Calculations on rhombohedral Sc$_2$C$_3$N$_6$ (space group R-3c) with M05-2X yield a calculated bandgap of 7.67 eV.